First-principles data

Within r2SCAN+rVV10, MoSAt (F-43m) is found to have a nearest neighbours (Mo–S) of 2.36 Å and a nearest neighbours (Mo–At) of 3.04 Å.

Within r²SCAN, PdPtZn₃Sn₂ (P6₃/mmc) is found to have a nearest neighbours (Pt–Zn) of 2.50 Å, a nearest neighbours (Zn–Zn) of 2.54 Å, a nearest neighbours (Pd–Zn) of 2.63 Å and a nearest neighbours (Pd–Sn) of 2.75 Å.

C7H10Al3FNO12P3 (P-1) was studied in r2SCAN+rVV10, where its nearest neighbours (H–C) equals 1.08 Å, its nearest neighbours (N–C) equals 1.35 Å, its nearest neighbours (P–O) equals 1.50 Å, its nearest neighbours (Al–O) equals 1.72 Å and its nearest neighbours (Al–F) equals 1.86 Å.

Y₃Co₂Si₇ (Amm2) was studied in r²SCAN, where its nearest neighbours (Co–Si) equals 2.22 Å, its nearest neighbours (Si–Si) equals 2.45 Å and its nearest neighbours (Y–Si) equals 2.88 Å.

Nb₁₄AlSn (P4/mmm) was studied in r²SCAN, where its nearest neighbours (Nb–Nb) equals 2.80 Å, its nearest neighbours (Nb–Al) equals 2.88 Å and its nearest neighbours (Nb–Sn) equals 2.93 Å.

BaAu₂Zn₉ (I4₁/amd) was studied in r²SCAN, where its nearest neighbours (Au–Zn) equals 2.64 Å and its nearest neighbours (Ba–Zn) equals 3.41 Å.

La4PdGe3 (Pmm2) was studied in r²SCAN, where its nearest neighbours (Ge–Ge) equals 2.74 Å, its nearest neighbours (Pd–Ge) equals 2.75 Å, its nearest neighbours (La–Pd) equals 3.14 Å and its nearest neighbours (La–Ge) equals 3.15 Å.

Within r²SCAN, MnFeAl (I4mm) is found to have a nearest neighbours (Fe–Al) of 2.55 Å and a nearest neighbours (Mn–Fe) of 2.57 Å.

Within r2SCAN+rVV10, SrBi₃O₄Cl₃ (I4mm) is found to have a nearest neighbours (Bi–O) of 2.19 Å, a nearest neighbours (Sr–O) of 2.47 Å, a nearest neighbours (Bi–Cl) of 3.02 Å and a nearest neighbours (Sr–Cl) of 3.06 Å.

Within r2SCAN+rVV10, C2H9N4O4P (Cc) is found to have a nearest neighbours (H–N) of 1.01 Å, a nearest neighbours (H–O) of 1.02 Å, a nearest neighbours (C–O) of 1.24 Å, a nearest neighbours (C–N) of 1.32 Å, a nearest neighbours (H–P) of 1.40 Å and a nearest neighbours (P–O) of 1.50 Å.

Within r²SCAN, ScPd8Sb2 (C2/m) is found to have a nearest neighbours (Pd–Sb) of 2.62 Å and a nearest neighbours (Sc–Pd) of 2.77 Å.

Within r²SCAN, Eu₃B₈O₁₆ (P1̄) is found to have a nearest neighbours (B–O) of 1.35 Å and a nearest neighbours (Eu–O) of 2.39 Å.